gaseous SnCl2Br, name: bromodichlorotin
functional: binary-encounter-Bethe (BEB) theory on G0W0 levels//ωB97X-D3(BJ)
remark: not checked against measurements
electron energy at the ionization cross section maximum: 62 eV

gaseous GaMe2(NC4H8), name: dimethyl(pyrrolidino)gallium
functional: binary-encounter-Bethe (BEB) theory on G0W0 levels//ωB97X-D3(BJ)
remark: not checked against measurements
electron energy at the ionization cross section maximum: 73 eV